DFT results

compound	space group	case	theory	remark	result
MgSc2Zn	P4mm	-	MACE-MPA-0 (machine-learned potential)	-	incompressibility 50 GPa
triclinic AlAuSeS	P-1	-	PBEsol	-	harmonic mean of the directional hole effective masses 0.366 m0; VRH shear modulus G 31.81 GPa; modulus of elasticity (Hill average) 83.45 GPa; highest Gamma-point phonon wavenumber of the calculated cell 419.4 cm-1; ΔE_mix vs. C2/c AuAlS2 and C2/c AuAlSe2 13.32 meV per atom; Hill-averaged Poisson ratio 0.312
orthorhombic selenium trioxide	Pnna	-	r²SCAN+D3(BJ)	-	mean electronic dielectric constant ε_∞ 4.707; isotropically averaged refractive index n(λ → ∞) 2.170
tetragonal Zn2WTi5	I4/mmm	-	r2SCAN	-	volume per atom 16 Å³/atom
tetragonal Pt2RuV	P4/mmm	-	PBEsol	without LO-TO splitting	maximum zone-center phonon frequency (no LO-TO splitting) 229 cm-1
orthorhombic LaBrI2	Cmcm	(010) in-plane biaxial strain of -3%	HSE06+D3	-	volume per atom 37 Å³/atom
tetragonal SnAl2MgAs4	I-42m	-	HSE06	-	computed E_gap 1.9 eV
tetragonal SnPdPt2	P4/mmm	-	r²SCAN+SOC	-	N(E) within ~0.4 eV of E_F 0.335 states/eV per atom
orthorhombic Al3AgPtRu	Amm2	-	PET-MAD-S 1.6 (machine-learned potential)	without LO-TO splitting	maximum zone-center phonon frequency (no LO-TO splitting) 386 cm-1
tetragonal Co3V2	I4/mmm	P = 4 GPa	SevenNet-l3i5 (machine-learned potential)	-	minimum optical phonon frequency ω_min at the Γ point (imaginary modes negative) 111.1 cm-1
monoclinic Sn2La2S3OCl2	Pm	-	r2SCAN	-	incompressibility 14 GPa
tetragonal CuBa2O4	I4/mmm	-	SevenNet-l3i5 (machine-learned potential)	-	E_f -1.7 eV/atom